DFT (r2SCAN) predicts that a Zn atom (bonded to 5 O; 3.70 Å from the defect) at an O vacancy with one H 3.9 Å away (charge -1; as H on metal; the missing O was bonded to 1 In and 3 Zn; the metals nearest to the vacant site are Zn at 1.5 Å, Zn at 1.7 Å, Zn at 1.8 Å, Zn at 2.6 Å and Zn at 2.9 Å) in indium zinc oxide (amorphous, 1 In per 3 Zn) (remark: such values missed their lab check; a learned potential made the glass; metals trap two of the electrons, and in HSE06 such forms are almost never as stable as charge +1) has a QCC C_Q for Zn-67 of 18.0 MHz and an EFG asymmetry parameter η of 0.64.
HSE06-D3(BJ) on r²SCAN+rVV10 geometries predicts that AbA BcB-stacked Janus bilayer WSSe (S-W-Se/Se-W-S) (under a vertical pressure of 4 GPa, sites lettered from the bottom, anions in capitals) (remark: not checked against measurements) has an electrostatic potential difference (vacuum above minus vacuum below) of -74.7 mV.
CCSD(T)//ωB97X-D3(BJ) gives the gas-phase dissociative electron attachment e⁻ + Al(MeCp)Me2 → AlMe2⁻ + MeCp (remark: not checked against measurements) a 0 K thermochemical threshold energy of 2.41 eV.
harmonic transition-state theory on RPBE//rev-vdW-DF2 predicts that the reaction ScCp3* → ScCp2* + (Cp)* on Al/Sc-terminated Al3Sc(111) precovered with 2.5 (Cp) per nm² (2.03 nm² cell) (remark: any barrier to entering the layer is left out; only an estimate, as no saddle converged; may be too fast, as any rise to the separated fragments isn't counted) has a common logarithm of the reaction probability per surface collision from the gas phase at 300 °C, layer blocking not included of -19.4.